[PBE+D3(BJ)] Sn3S5Se (P3m1), at 1 GPa: calculated band gap = 0.78 eV
[DFT (PBEsol)] RhNi3CuAl5 (P4mm): volume = 12.3 Å³ per atom
[LAK] Pb2HfTiO6 (Pmm2) (remark: doubtful: it includes the strain energy of another functional's geometry): energy of formation = -2.81 eV per atom
[r2SCAN meta-GGA] Sr2PdO3 (Immm), +2.4% biaxial strain in the (001) plane: calculated band gap = 0.53 eV
[MACE-MPA-0 (machine-learned potential)] HfZrNb2O8 (P2/m): energy of formation = -2.99 eV per atom
[HSE06@PBE] alpha-BeBr2: calculated band gap = 6.53 eV
[HSE06 hybrid DFT] Sb2SeTe2, two-dimensional (2D) nanosheet, -3% biaxial strain in its plane: calculated band gap = 1.16 eV
[MACE-MPA-0 (machine-learned potential)] BaFe2PSb (I4mm): lowest optical phonon at the zone centre (negative if imaginary) = 98.56 cm⁻¹
[PET-OMat-S+D3(BJ) (machine-learned potential)] WMoSe4 (P-6m2), +1% biaxial strain in the (0001) plane: energy relative to the unstrained cell = 2.616 meV/atom, mean in-plane stress, positive in tension = 2.097 GPa
[MACE-MPA-0 (machine-learned potential)] LiMgPt4 (P-6), +3.6% biaxial strain in the (0001) plane: energy relative to the unstrained cell = 31.54 meV/atom, mean in-plane stress, positive in tension = 8.286 GPa
[r2SCAN meta-GGA] Na2Mn2AsP (P4mm) (remark: not the ground state): net moment = 0.77 μB per atom
[DFT (PBE)] TiSiC2 (P3m1) (remark: without LO-TO splitting): top optical phonon = 714 cm⁻¹
[r2SCAN meta-GGA] TaW2Mo2 (C2/m): shortest distance from Mo to its first shell of neighbours = 2.726 Å, longest distance from Mo to its first shell of neighbours = 2.805 Å
[PET-OMat-S (machine-learned potential)] Ti2RuNiSi2 (R-3m): energy of formation = -0.37 eV per atom
[DFT (PBE)] Ge3SiO8 (Pmmm): energy relative to the Immm order = 9.576 meV/atom
[MACE-MPA-0 (machine-learned potential)] CdCu2O3 (P3m1): shear modulus (Hill average) = 15.15 GPa, Young's modulus (Hill average) = 43.43 GPa, elastic constant C11 = 140.8 GPa, elastic constant C12 = 94.48 GPa, elastic constant C13 = 84.49 GPa, elastic constant C33 = 172.8 GPa
[DFT-LDA] rock-salt SiC (remark: doubtful: it includes the strain energy of another functional's geometry): energy relative to the P3m1 structure = 720.6 meV/atom
[SCAN] AuCl, two-dimensional (2D) nanosheet: ionization potential = 5.69 eV
[DFT (PBE)] MgSe (P63mc), +3.6% shear strain between [11-20] and [1-100]: mean distance to the nearest neighbour = 2.589 Å, shortest distance from Mg to its first shell of neighbours = 2.586 Å, longest distance from Mg to its first shell of neighbours = 2.603 Å
[HSEsol] Rb2NiTe2 (Immm), +1.5% shear strain between [100] and [010]: calculated smallest direct gap = 2.130 eV
[DFT (PBEsol)] TiVMoN3 (P3m1): density of states within about 0.2 eV of the Fermi level = 0.530 states/eV per atom
[DFT (PBE)] hexagonal VB2: density of states within about 0.2 eV of the Fermi level = 0.417 states/eV per atom, mean Fermi velocity = 4.813 10⁵ m/s, Drude plasma energy (mean over directions) = 5.971 eV, Drude plasma energy (in the basal plane) = 5.673 eV, Drude plasma energy (along c) = 6.527 eV, resistivity times mean free path, ρλ (mean over directions) = 7.226 10⁻¹⁶ Ω m²
[DFT (PBEsol)] NbZrV2Si4 (Pmm2), at 4 GPa: calculated band gap = 0.00 eV
[DFT-LDA] HfTi2VO8 (Cmmm), -0.8% biaxial strain in the (010) plane: volume = 10.3 Å³ per atom